Calculated properties

- trigonal InCdVBr6 (#149): SevenNet-l3i5 (machine-learned potential) (remark: without LO-TO splitting) ω_max(Γ) 205 cm-1
- tetragonal TaNi6Sn (#123): GGA-PBEsol (remark: without LO-TO splitting) ω_max(Γ) 262 cm-1
- ZrAlSe (P4/nmm): GGA-PBEsol (remark: without LO-TO splitting) ω_max(Γ) 386 cm-1
- monoclinic Ag2ZnSiO4 (#7): PET-MAD-S 1.6 (machine-learned potential) (remark: without LO-TO splitting) ω_max(Γ) 907 cm-1
- TaTiAu8 (Cmmm): PET-OMAD-S (machine-learned potential) (remark: without LO-TO splitting) ω_max(Γ) 235 cm-1
- orthorhombic RbNa2CuO2 (#58): r²SCAN (remark: without LO-TO splitting) ω_max(Γ) 662 cm-1
- tetragonal Ga3PAs2 (#119), +1.2% biaxial strain in the (001) plane: r²SCAN (remark: without LO-TO splitting) ω_max(Γ) 349 cm-1
- rhombohedral Li4RaSb2 (#166): GGA-PBEsol (remark: without LO-TO splitting) ω_max(Γ) 364 cm-1
- orthorhombic TaNbMo8 (#65), -1% biaxial strain in the (001) plane: MACE-MPA-0 (machine-learned potential) (remark: without LO-TO splitting) ω_max(Γ) 254 cm-1
- tetragonal In5GaP6 (#115): PET-MAD-S 1.6 (machine-learned potential) (remark: without LO-TO splitting) ω_max(Γ) 351 cm-1
- tetragonal MgYSn2 (#123): PET-OMat-S (machine-learned potential) (remark: without LO-TO splitting) ω_max(Γ) 202 cm-1
- V3Fe (Pm-3n): MACE-MPA-0 (machine-learned potential) (remark: without LO-TO splitting) ω_max(Γ) 228 cm-1